Q: What does LAK on r²SCAN geometries give for an O atom (bonded to 1 In, 2 Ga and 1 Zn; 3.22 Å from the defect) at an O vacancy (charge 0; the missing O was bonded to 3 In and 1 Ga; nearest metals Ga at 1.7 Å, In at 2.2 Å, In at 2.5 Å, In at 2.6 Å and Zn at 3.1 Å) in amorphous oxide with a metal composition of In:Ga:Zn = 1:3:2 (remark: such values missed their lab check; a learned potential made the glass)?
A: The C_Q(¹⁷O) is -1.77 MHz.

Task: estimate the r²SCAN result for an O atom (bonded to 2 Ga and 1 Zn; 3.65 Å from the defect) at an O vacancy holding two H (charge +2; as one H on metal and a hydroxyl; the missing O was bonded to 1 Ga and 2 Zn; nearest metals Ga at 1.8 Å, Zn at 2.5 Å, Zn at 2.8 Å, In at 3.1 Å and Ga at 3.7 Å) in a-InGaZnO4 (low density, 4.75 g/cc) (remark: such values missed their lab check; a learned potential made the glass).
Answer: C_Q(¹⁷O) 5.23 MHz and electric field gradient asymmetry parameter 0.52

Task: estimate the r²SCAN result for an O atom (bonded to 2 In and 2 Zn; 3.38 Å from the defect) at interstitial H (charge -1; as H on metal; nearest metals In at 1.8 Å, In at 2.1 Å, Zn at 2.5 Å, Ga at 2.5 Å and Zn at 3.2 Å) in amorphous oxide with a metal composition of In:Ga:Zn = 4:2:3 (remark: such values missed their lab check; a learned potential made the glass; usually not the lowest form at this charge).
Answer: C_Q(¹⁷O) 3.62 MHz and electric field gradient asymmetry parameter 0.43

Task: estimate the r²SCAN result for an O atom (bonded to 4 Zn; 3.57 Å from the defect) at an O vacancy holding one H (charge -1; as H on metal; the missing O was bonded to 1 In, 1 Ga and 2 Zn; nearest metals In at 1.7 Å, In at 2.1 Å, Zn at 2.2 Å, Ga at 2.7 Å and Zn at 3.2 Å) in amorphous oxide with a metal composition of In:Ga:Zn = 1:1:2 (remark: such values missed their lab check; a learned potential made the glass; metals trap two of the electrons, and in HSE06 such forms are almost never as stable as charge +1; includes a lasting rearrangement of the glass).
Answer: C_Q(¹⁷O) 5.44 MHz and electric field gradient asymmetry parameter 0.32

Q: What does r²SCAN give for an O atom (bonded to 1 In and 3 Ga; 2.61 Å from the defect) at an O vacancy holding one H (charge -1; as H on metal; the missing O was bonded to 1 In and 2 Ga; nearest metals Ga at 1.8 Å, Ga at 1.8 Å, In at 2.1 Å, Ga at 3.6 Å and Ga at 3.6 Å) in amorphous oxide with a metal composition of In:Ga:Zn = 2:3:1 (remark: such values missed their lab check; a learned potential made the glass; it may ionize in a larger cell; metals trap two of the electrons, and in HSE06 such forms are almost never as stable as charge +1)?
A: The C_Q(¹⁷O) is 1.75 MHz and the electric field gradient asymmetry parameter is 0.52.

Task: estimate the r²SCAN result for an O atom (bonded to 3 In and 1 Zn; 3.63 Å from the defect) at an O vacancy (charge 0; the missing O was bonded to 1 In, 1 Ga and 1 Zn; nearest metals Ga at 1.4 Å, In at 1.8 Å, Zn at 2.0 Å, In at 3.6 Å and In at 3.8 Å) in amorphous oxide with a metal composition of In:Ga:Zn = 2:1:1 (remark: such values missed their lab check; a learned potential made the glass).
Answer: C_Q(¹⁷O) 3.20 MHz and electric field gradient asymmetry parameter 0.80

Task: estimate the r²SCAN result for an O atom (bonded to 1 In and 3 Zn; 3.01 Å from the defect) at an O vacancy (charge 0; the missing O was bonded to 1 In and 3 Zn; nearest metals In at 1.7 Å, Zn at 1.8 Å, Zn at 1.9 Å, Zn at 2.3 Å and Zn at 3.4 Å) in amorphous InZnO_x (In/Zn = 1/3) (remark: such values missed their lab check; a learned potential made the glass).
Answer: C_Q(¹⁷O) -2.30 MHz and electric field gradient asymmetry parameter 0.83

Task: estimate the HSE06 on r²SCAN geometries result for an O atom (bonded to 1 In, 1 Ga and 2 Zn at 1.97 to 2.24 Å) in amorphous oxide with a metal composition of In:Ga:Zn = 3:1:2 (defect-free, melt-quenched sample 5) (remark: such values missed their lab check; a learned potential made the glass).
Answer: C_Q(¹⁷O) 2.84 MHz